Computed values

formula & symmetry & case & theory & remark & result \\
\hline
the reaction Mo(C6H6)* → Mo(cyclo[CCHCHCHCHCH])* + H* on Mo(321) & - & - & harmonic transition-state theory on r2SCAN+rVV10//rev-vdW-DF2 & the same calculation in rev-vdW-DF2 missed its lab check on barriers; an adsorbate's ring lies on the surface, and has nearly left its metal; the barrier may be too low, as DFT didn't follow the whole path & log10 k$_{fwd}$ (s⁻¹) at 200 °C 5.8; log10 k$_{fwd}$ (s⁻¹) at 300 °C 7.1; log10 k$_{fwd}$ (s⁻¹) at 400 °C 8.0; log10 of the backward rate constant in site⁻¹ s⁻¹ at 300 °C and unit coverages 2.2 \\
reaction ScCp2Cl* → ScCpCl* + (Cp)* on Al/Sc-terminated Al3Sc(111) precovered with 15.3 Al per nm² & - & 2.03 nm² cell & rev-vdW-DF2 & this method missed its lab check on clean surfaces' barriers; the surface itself rearranges; the layer rearranges into a higher form than its reference, and a lower one may exist; only an estimate, as no saddle converged; it binds differently on the clean surface; DFT didn't follow the whole path; the clean surface's value is doubtful & E$_{TS}$(covered) − E$_{TS}$(clean), both relative to the gas phase 0.61 eV \\
amorphous Ru30W45N25 & - & melt-quenched & PBEsol & a learned potential made the glass & minimum N–N interatomic distance 2.44 Å; shortest N–Ru distance 1.89 Å; shortest N–W distance 1.88 Å; minimum Ru–Ru interatomic distance 2.46 Å; shortest Ru–W distance 2.42 Å; minimum W–W interatomic distance 2.53 Å \\
third transition state of the Si-Ge bond rupture mechanism in the wet etching of SiGe by aqueous OH⁻ (cluster model Si(GeH$_{3}$)(OH)$_{2}$-GeH$_{3}$) & - & 6 further explicit waters, etchant at 1 mol/L, associative path; at this point: H transfer & ωB97M-V/SMD//B3LYP-D4 & - & charge of the central Si in Knizia's intrinsic atomic orbital scheme 1.54 e; IAO charge q(Ge) of the leaving atom -0.12 e \\
RuAl & Pm-3m & free-standing 4.01 nm thick (110) film, 19 atomic layers, 300 K, current along [1-10] & RPBE on rescaled r2SCAN geometries & not checked against measurements; a slightly lower magnetic state may exist & ballistic Landauer conductance per width 50.2 G₀/nm; ballistic Landauer conductance per cross-sectional area G/A 0.958 ×10¹⁵ S/m²; specific ballistic conductance (G/A) divided by its bulk value 0.722; (σ/τ)/(σ/τ)_bulk at equal constant τ 0.590 \\
uncovered (111) face of copper & - & surface Cu atom (bonded to 9 Cu, and to O of the adsorbate; 0.1 Å above the adsorbate-free surface's top heavy atom; one of 2 alike) beside intact adsorbed Ti(OMe)4, coverage 1.14 per nm² & RPBE ΔSCF on r2SCAN+rVV10 geometries & its lab check passed, but had no case like this & Cu 2p3/2 core-level binding energy relative to E$_{F}$ (calibrated against one experimental peak) 932.53 eV; binding energy offset of the copper 2p3/2 photoemission peak from the substrate's own peak -0.28 eV \\
polar tetragonal (P4mm) PbTiO$_{3}$(001) slab between the (001) faces of two short-circuited gold electrodes & - & 17 cation planes thick, ending in TiO2, fcc Au strained to fit the film, abrupt single-domain model & PBEsol on r2SCAN+rVV10 geometries & the same calculation in HSE06 missed its lab check; the electrode is strained by up to 5.7%; sensitive to the k-mesh; a band edge is near the Fermi level in r2SCAN+rVV10, so carriers may spill into the film & electron barrier Φ$_{e}$ at the interface with negative bound polarization charge 0.96 eV; Φ$_{n}$ (P pointing toward the interface) 0.13 eV; hole Schottky barrier height with polarization pointing away from the interface 0.69 eV; hole injection barrier at the electrode to which the polarization points 1.52 eV \\
Si$_{3}$Ge in the P-4m2 structure with 2.08% substitution of Si by V (7.5×10²⁰ cm⁻³) & - & ordered alloy, periodic array of neutral dopants, site beside 2 Si and 2 Ge, at the undoped r2SCAN lattice, site symmetry mm2, no spin-orbit coupling & TASK on r2SCAN geometries & not checked against measurements; another form is close in energy, and other methods may prefer it; one dopant per cell can't show mixed charge states & free-carrier-to-dopant ratio n$_{free}$/N$_{dop}$ (carriers in host bands) 0.00 \\
a 6-atom Ti cluster on bare monoclinic HfO2(-111) & - & unreacted with the surface & r2SCAN+rVV10 & this method missed its lab check; rests on an intact structure that is metastable against reacting with the surface; the program warned about an electronic state; the flat form isn't level & energy of the heaped or upright form relative to the flat-lying form -0.94 eV \\
uncovered (0001) face of ruthenium & - & band of the antisymmetric deformation of CH3 bonded to three Ru (2 modes per cell) at the reacting site after the step AlMe2(OiPr) → AlMe(OiPr)* + Me*, 1.0 nm² cell & PBEsol & such values missed their lab check in r2SCAN+rVV10; the product may have lower forms & intensity-weighted band center in the harmonic approximation 1215 1/cm \\
reactant complex of the gas-phase oxidative addition Ru(C2H5)Cp(CO) + PH3 → RuH(C2H5)(PH2)Cp(CO) & - & singlet & ωB97X-D3(BJ) & - & P–H distance (bond broken in the reaction) 1.42 Å; P-H MBO (bond broken on reaction) 0.92; distance between the Ru and P atoms that become bonded in the reaction 2.22 Å; bond order (Mayer) of the Ru–P bond formed on going from reactants to products 0.94; distance between the Ru and H atoms that become bonded in the reaction 3.16 Å; bond order (Mayer) of the Ru–H bond formed on going from reactants to products 0.03 \\
gaseous Ge(NH2)(dmamp) & - & name: amido(1-dimethylamino-2-methyl-2-propoxo)germanium & PBE0-D3(BJ)//ωB97X-D3(BJ) & not checked against measurements & vertical ionization potential 7.40 eV; adiabatic ionization potential 6.92 eV \\
Ge & Fd-3m & ordered alloy with C on 1 of 16 Ge sites, neutral Ge15C cell of symmetry F-43m, in shear on (111) along [11-2], other stresses relaxed & RPBE & - & shear component of the Cauchy stress at an imposed shear strain of 1.4% 0.51 GPa; shear component of the Cauchy stress at an imposed shear strain of 3.5% 1.24 GPa; shear component of the Cauchy stress at an imposed shear strain of 7% 2.34 GPa; shear component of the Cauchy stress at an imposed shear strain of 10.5% 3.27 GPa; shear component of the Cauchy stress at an imposed shear strain of 14% 3.99 GPa; shear component of the Cauchy stress at an imposed shear strain of 17.5% 4.36 GPa \\
HCl on Si-terminated tetragonal WSi$_{2}$(112) with 12.1 preadsorbed F atoms per nm² & - & 1.24 nm² cell & RPBE//rev-vdW-DF2 & the same calculation in rev-vdW-DF2 missed its lab check on clean surfaces; the surface itself rearranges; the layer has a lower arrangement that the search missed; the search may have missed a lower arrangement of the layer; may include a further rebuilding of the surface & binding energy to the surface (negative if bound) 0.08 eV; change in adsorbate binding energy from the clean surface (positive = weakened, negative = strengthened) 0.07 eV \\
wurtzite GaN & P63mc & Tc on Ga's site, charge +1, spin 1/2, about Cs symmetry, nucleus: Tc with 4 N at 1.92 to 2.01 Å, part of the defect and with the most spin & HSE06 & transition-metal guests' couplings missed their lab check; the orbital term is left out, and may be large & ⁹⁹Tc principal hyperfine coupling constant of smallest magnitude -19.6 MHz; ⁹⁹Tc principal hyperfine coupling constant of intermediate magnitude -363 MHz; ⁹⁹Tc hyperfine A-tensor eigenvalue with the largest absolute value -415 MHz; core-polarization correction to a$_{iso}$(⁹⁹Tc) -73.2 MHz \\
atomic N on the Co/Si-terminated CoSi(100) surface & - & 1.3 N atoms/nm², most stable site & rev-vdW-DF2 & - & height of N relative to the top atomic plane of the clean surface 0.55 Å; N–Si nearest-neighbour distance 1.72 Å; N–Co nearest-neighbour distance 2.05 Å; Bader charge of the nitrogen atom -1.82 e \\